We ran r²SCAN+rVV10 on C$_{11}$H$_{13}$CuNO$_6$ (No. 4) and found that its compression modulus is 20 GPa. We ran r²SCAN+rVV10 on Y$_6$P$_2$Te$_3$Se (No. 12) and found that its compression modulus is 76 GPa. When Mn$_2$V$_3$O$_8$ (No. 12) is calculated with r²SCAN+U, the compression modulus is 149 GPa. When Ni2AuZn8 (C2/m) is calculated with DFT-r2SCAN, the compression modulus is 123 GPa. We ran r²SCAN+rVV10 on La$_6$SnAs$_2$Se$_3$ (No. 12) and found that its compression modulus is 68 GPa. We ran DFT-r2SCAN on CrNi7 (Fm-3m) and found that its compression modulus is 202 GPa. We ran DFT-r2SCAN on Fe$_3$Al$_2$B$_2$ (No. 65) and found that its compression modulus is 174 GPa. When MnPd2Au (P4/mmm) is calculated with DFT-r2SCAN, the compression modulus is 157 GPa. We ran DFT-r2SCAN on CaLa$_2$GeO$_6$ (No. 148) and found that its compression modulus is 142 GPa. We ran DFT-r2SCAN on SrCuZnGa (No. 160) and found that its compression modulus is 54 GPa. We ran r²SCAN+rVV10 on HF (No. 63) and found that its compression modulus is 19 GPa. When ZrCrB$_2$ (No. 38) is calculated with DFT-r2SCAN, the compression modulus is 219 GPa.